formula & symmetry & method & V/N [Å³/atom] \\
\hline
orthorhombic Rb₃TaTe₂Po₂ & Fmm2 & r2SCAN+D3(BJ)-ATM & 43.7 \\